{"formula": "H_i defect in amorphous In-Ta oxide, cation ratio In:Ta = 5:1", "case": "site average", "xc": "HSE06 + transition-state theory with r²SCAN prefactors", "remark": "a learned potential made the glass; not checked against measurements; in r2SCAN it would probably ionise first at most sites", "log10 k_hop(100 °C) in s⁻¹, minimum-E_a H migration between metal cations, defect charge -1": 0.1, "log10 k_hop(250 °C) in s⁻¹, minimum-E_a H migration between metal cations, defect charge -1": 3.9, "log10 k_hop(400 °C) in s⁻¹, minimum-E_a H migration between metal cations, defect charge -1": 6.0}
{"formula": "reaction Ru(EtCp)(dmpd)* → Ru(dmpd)* + (EtCp)* on Ru(0001) precovered with 7.5 CO per nm²", "case": "1.59 nm² cell, dmpd: 2,4-dimethylpentadienyl", "xc": "optB88-vdW//rev-vdW-DF2", "remark": "the same calculation in rev-vdW-DF2 missed its lab check on clean surfaces' barriers; a lower path may have been missed; any barrier to entering the layer is left out; the saddle is mainly another motion than the bond's breaking", "E_TS − E(gas-phase reactant) [eV]": -0.89}